Computed values

Ga3AlP2As2 (space group Fmm2), +1% biaxial strain in the (100) plane | PBEsol+D3 | computed energy band gap: 1.08 eV
C6N6O3 (space group P21), at 2 GPa | GLLB-SC | computed energy band gap: 3.88 eV
ZrCoNiCu (space group Pmmm), in the TiCoNiCu lattice | r²SCAN | computed energy band gap: 0.00 eV
WCu6Ti5 (space group Cmmm) | HSE | computed energy band gap: 0.00 eV